Simulation summary

Compound  Symmetry  Case  Functional  Total energy per atom referenced to zero strain [meV/atom]  Average of the two in-plane principal stresses (tension taken as positive) [GPa]
CaCsP  P4/nmm, tetragonal  (001)-plane biaxial strain: -0.5%  PET-OMat-S (machine-learned potential)  0.250  -0.224